Compound & measured & Functional & Remark & Result \\
\hline
ScPtSb(100)/TaON(11-1) interface & - & r2SCAN+rVV10 with HSE06 band edges & - & E$_v$(ScPtSb) - E$_v$(TaON) 3.02 eV; E$_c$(ScPtSb) - E$_c$(TaON) 0.716 eV \\
Cmce LaOS(201) on Fm-3m AgBr(100) & - & r2SCAN+rVV10 with HSE06 band edges & - & E$_v$(LaOS) - E$_v$(AgBr) 1.20 eV; E$_c$(LaOS) - E$_c$(AgBr) 1.77 eV \\
P42/mnm MnF2(101) on P42/mnm ZnF2(101), fit 3 & - & r2SCAN+rVV10 with HSE06 band edges & - & E$_v$(MnF$_2$) - E$_v$(ZnF$_2$) 2.51 eV; E$_c$(MnF$_2$) - E$_c$(ZnF$_2$) 1.18 eV \\
Fm-3m NaF(100) on P63mc ZnO(10-10) & - & r2SCAN+rVV10 with HSE06 band edges & - & E$_v$(NaF) - E$_v$(ZnO) -3.07 eV; E$_c$(NaF) - E$_c$(ZnO) 3.24 eV \\
Au$_2$O$_3$(010)/TiO$_2$(101) (I4$_1$/amd) interface & - & r2SCAN+rVV10 with HSE06 band edges & - & E$_v$(Au$_2$O$_3$) - E$_v$(TiO$_2$) 0.846 eV; E$_c$(Au$_2$O$_3$) - E$_c$(TiO$_2$) -0.246 eV \\
cubic HfO$_2$(111)/cubic GaN(110) interface & the interface of GaN with HfO2: valence band offset 0.5 eV (GaN's edge is the higher, ALD film, XPS), conduction band offset 0.9 eV (HfO2's edge is the higher, PEALD HfO2, XPS) & r2SCAN+rVV10 with HSE06 band edges & - & E$_v$(HfO$_2$) - E$_v$(GaN) -1.10 eV; E$_c$(HfO$_2$) - E$_c$(GaN) 1.33 eV \\
MgGeAs$_2$(110)/AlAs(110) interface & - & r2SCAN+rVV10 with HSE06 band edges & - & E$_v$(MgGeAs$_2$) - E$_v$(AlAs) 0.273 eV; E$_c$(MgGeAs$_2$) - E$_c$(AlAs) -0.194 eV \\
Mg$_2$Sn(110)/Si(110) interface & - & r2SCAN+rVV10 with HSE06 band edges & - & E$_v$(Mg$_2$Sn) - E$_v$(Si) 0.513 eV; E$_c$(Mg$_2$Sn) - E$_c$(Si) -0.562 eV \\
SnSe(100) (Pnma)/GaAs(110) interface, lattice match 3 & - & r2SCAN+rVV10 with HSE06 band edges & - & E$_v$(SnSe) - E$_v$(GaAs) 0.352 eV; E$_c$(SnSe) - E$_c$(GaAs) 0.0286 eV \\
cubic ZnS(110)/GdTaO$_4$(010) interface & - & r2SCAN+rVV10 with HSE06 band edges & 4f levels left out & E$_v$(ZnS) - E$_v$(GdTaO$_4$) 2.36 eV; E$_c$(ZnS) - E$_c$(GdTaO$_4$) 0.158 eV \\
SrCN$_2$(01-12)/rhombohedral MoS$_2$(0001) interface & - & r2SCAN+rVV10 with HSE06 band edges & - & E$_v$(SrCN$_2$) - E$_v$(MoS$_2$) 0.338 eV; E$_c$(SrCN$_2$) - E$_c$(MoS$_2$) 3.34 eV \\
KMgF$_3$(110)/BiFeO$_3$(11-20) interface & - & r2SCAN+rVV10 with HSE06 band edges & - & E$_v$(KMgF$_3$) - E$_v$(BiFeO$_3$) -3.64 eV; E$_c$(KMgF$_3$) - E$_c$(BiFeO$_3$) 2.78 eV \\